First-principles data

Rh (Fm-3m), (111) cleavage through a layer of substitutional Nb on Rh sites, 4.0 Nb per nm² or 1 per 4 primitive cells of the plane, neutral cell, cut between atomic planes 2.19 Å apart
functional: r²SCAN+rVV10 on r²SCAN geometries
remark: not checked against measurements; r2SCAN probably overstates the clean faces' magnetism
rigid ΔW_sep per Nb atom (doped minus pure crystal): 0.41 eV
peak cohesive stress in unrelaxed cleavage, approximated by the stress at r2SCAN's peak-stress opening: 37.7 GPa
relative change in peak traction compared with the pure crystal, estimated at the r2SCAN peak opening: 1.6 %